* K2TaNb5O16 (potassium tantalum niobium oxide) (space group #1): GGA-PBEsol (remark: doubtful: the cell isn't fully relaxed) wavenumber of the lowest-lying optical phonon at the Brillouin zone centre (negative if imaginary) 64.70 cm-1, ⟨ε_∞⟩ 5.293, n_∞ (orientational average) 2.301
* Ge2Si3Sn5 (space group #44), -1.6% equibiaxial strain in (100): GGA-PBEsol wavenumber of the lowest-lying optical phonon at the Brillouin zone centre (negative if imaginary) 25.63 cm-1
* Rb2PdF5 (rubidium palladium fluoride) (space group #123), +2.4% equibiaxial strain in (100): SevenNet-l3i5 (machine-learned potential) wavenumber of the lowest-lying optical phonon at the Brillouin zone centre (negative if imaginary) 30.30 cm-1
* Ba2CaCl6 (barium calcium chloride) (space group #189): PBE0-1/3+SOC wavenumber of the lowest-lying optical phonon at the Brillouin zone centre (negative if imaginary) 61.78 cm-1